Simulation summary

When one Se atom on free-standing graphene with a divacancy whose 4 rim atoms are replaced by N is calculated with rev-vdW-DF2 on r2SCAN+rVV10 geometries (remark: r2SCAN+rVV10 missed the one such barrier measured; the top is no saddle, but the path's highest minimum; partly strain, at r2SCAN+rVV10's lattice constant), the energy relative to the free atom (at the transition state for passing through) is -1.60 eV. We ran RPBE-D3(0) on r2SCAN+rVV10 geometries on one H atom on free-standing monolayer h-BN with a single B vacancy whose 3 rim atoms are replaced by O (remark: r2SCAN+rVV10 missed the one such barrier measured; partly strain, at r2SCAN+rVV10's lattice constant) and found that its energy relative to the free atom (at the transition state for passing through) is 1.05 eV, its energy relative to ½ H2 (at the transition state for passing through) is 3.33 eV and its energy relative to an adatom on the pristine sheet (at the transition state for passing through) is 1.10 eV.